- titanium dioxide(B) [C2/m]: r2SCAN ΔHf -3.33 eV atom⁻¹ [lab value: TiO2 (rutile, P42/mnm): formation enthalpy -220.1 kcal/mol, or -3.181 eV/atom]
- Sr3Hg3Bi4 [I-43d]: r²SCAN+rVV10 ΔHf -0.65 eV atom⁻¹
- LiZr8Nb7C16 [P-1]: r2SCAN ΔHf -0.74 eV atom⁻¹
- Sr3Fe2TeO9 [P-3m1]: r2SCAN ΔHf -2.29 eV atom⁻¹
- NaYHgS3 [Cmcm]: HSE06+D3 ΔHf -1.38 eV atom⁻¹
- ruthenium monophosphide [Pnma]: r2SCAN ΔHf -0.63 eV atom⁻¹
- YRh3Sb [I4mm]: r2SCAN ΔHf -0.62 eV atom⁻¹
- MgZn2O3 [Cmc21]: HSEsol ΔHf -1.99 eV atom⁻¹
- Cu2SnSe2S [Cmc21]: HSE06 ΔHf -0.39 eV atom⁻¹
- Fe3GaSn2 [P6/mmm]: r2SCAN ΔHf 0.00 eV atom⁻¹
- Hf3ZrN4 [P-6m2]: r2SCAN ΔHf -1.94 eV atom⁻¹
- Gd8Al7SiO24 [P-1]: r2SCAN ΔHf -3.49 eV atom⁻¹
- La3Pd2Cu3 [Cmcm]: r2SCAN ΔHf -0.48 eV atom⁻¹
- MgHgCd2Se4 [I-42m]: HSEsol ΔHf -0.79 eV atom⁻¹
- dinickel boride [I4/mcm]: r²SCAN+rVV10 ΔHf -0.30 eV atom⁻¹ [lab value: formation enthalpy -63.8 kJ/mol (tetragonal, 298 K)]
- Li3Nd3Te2O12 [Ia-3d]: r2SCAN ΔHf -2.51 eV atom⁻¹